Simulation summary

Calculations on La₂NiN (Cmcm) with anisotropic Eliashberg theory in r²SCAN yield a r2SCAN superconducting critical temperature from the anisotropic Eliashberg equations with any spin–orbit coupling (SOC) correction applied of 1.7 K.